Calculated properties

Q: What does r²SCAN+rVV10 give for Co2Mn2O5(OH)3 (Pm, monoclinic)?
A: The largest atomic magnetic moment is 3.18 μ_B, the saturation magnetization is 0.00 T and the lowest energy among non-FM spin configurations, referenced to FM is -44 meV per magnetic atom.

Task: estimate the DFT (r2SCAN) result for NaBa2CuO3 (P4/mmm, tetragonal).
Answer: ρ_calc 5.05 g/cm³ and decomposition energy (negative if stable) 28 meV/atom

Q: What does DFT (r2SCAN) give for PrVO4 (I41/amd) (element: Li) (remark: 4f levels left out)?
A: The avg. E_bind of interstitial Li is 1.26 eV/atom, the average lithium insertion voltage is 1.26 V, the relative volume change on filling with lithium is 4.0 %, the lithium uptake in atoms per formula unit is 1 and the energy above competing phases after full Li insertion is 54 meV/atom.

Q: What does r²SCAN+U give for CsCrF3 (P3_121, trigonal)?
A: The largest atomic magnetic moment is 3.09 μ_B and the saturation magnetization is 0.56 T.